Calculated properties

According to r²SCAN+rVV10, one CH4 molecule in Si27C18O45H54 model of porous organosilicate glass (SiCOH) with two methyls for every three silicon atoms (TS geometry at one supercell's bottleneck, centred 2.39 Å from the nearest atom of the empty host, with a closest H–O contact of 2.29 Å) (remark: the glass is a bond-switching model; a lower path may be missing; the top is approximate, as no saddle converged) has a harmonic wavenumber of the guest with the glass held still (7th highest mode) of 1330 cm-1, a harmonic wavenumber of the guest with the glass held still (8th highest mode) of 1320 cm-1, a harmonic wavenumber of the guest with the glass held still (9th highest mode) of 1310 cm-1, a harmonic wavenumber of the guest with the glass held still (10th highest mode) of 190 cm-1, a harmonic wavenumber of the guest with the glass held still (11th highest mode) of 180 cm-1 and a harmonic wavenumber of the guest with the glass held still (12th highest mode) of 110 cm-1.
At the DD-RSH-CAM level, a C_O center in rock-salt MgO (remark: a further charge may be stable) shows a lowest stable charge of -2 e.
At the optB88-vdW//rev-vdW-DF2 level, the reaction MoBr* + H* → Mo* + HBr* on Mo(111) (remark: the same calculation in rev-vdW-DF2 missed its lab check; probably too high; no saddle, and the path may rise further; the top lies below the separated reactants or products) shows an energy of the proposed path's top above the separately adsorbed reactants of 2.31 eV.
At the scalar-relativistic r²SCAN level, a two-atom system of uncharged Xe and Cs in free space (lowest electronic state located, positive if the negative end points away from Cs) shows a dipole moment (0.8 Å apart) of 0.21 D, a dipole moment (0.9 Å apart) of 0.30 D, a dipole moment (1 Å apart) of 0.40 D, a dipole moment (1.1 Å apart) of 0.47 D, a dipole moment (1.2 Å apart) of 0.67 D and a dipole moment (1.3 Å apart) of 0.01 D.